DFT results

PET-OMat-S (machine-learned potential) run on tetragonal LaAg4Ga2 [I4/mmm, no. 139] (remark: without LO-TO splitting) finished: top optical phonon = 185 cm⁻¹
r²SCAN+D3(BJ) run on tetragonal titanium(IV) chloride [I-42m, no. 121] (remark: without LO-TO splitting) finished: top optical phonon = 484 cm⁻¹
GGA-PBEsol run on cubic TaOs2In [Fm-3m, no. 225] (remark: without LO-TO splitting) finished: top optical phonon = 198 cm⁻¹
rev-vdW-DF2 run on trigonal Sn2PtS6 [P-3m1, no. 164], in the Sn2PtSe6 lattice (remark: without LO-TO splitting) finished: top optical phonon = 306 cm⁻¹
r2SCAN meta-GGA run on orthorhombic Ga5BSb6 [Pmm2, no. 25] (remark: without LO-TO splitting) finished: top optical phonon = 518 cm⁻¹
GGA-PBEsol run on monoclinic CaCuF4 [P2_1/c, no. 14] (remark: without LO-TO splitting) finished: top optical phonon = 487 cm⁻¹
DFT-LDA run on tetragonal ordered Ti0.5Zr0.5SnBi [P4mm, no. 99] (remark: without LO-TO splitting) finished: top optical phonon = 223 cm⁻¹
PET-OMat-S (machine-learned potential) run on Mo4Al3 [I4/mmm] (remark: without LO-TO splitting) finished: top optical phonon = 355 cm⁻¹
DFT-LDA run on BiO2 [C2/c] (remark: without LO-TO splitting) finished: top optical phonon = 633 cm⁻¹
HSE06+D3(BJ) run on 3R-tantalum carbosulfide (remark: without LO-TO splitting) finished: top optical phonon = 640 cm⁻¹
GGA-PBEsol run on rhombohedral PdAgN2 [R-3m, no. 166] (remark: without LO-TO splitting) finished: top optical phonon = 653 cm⁻¹
HSE06 hybrid DFT run on rhombohedral NiSnF6 [R-3, no. 148] (remark: without LO-TO splitting) finished: top optical phonon = 635 cm⁻¹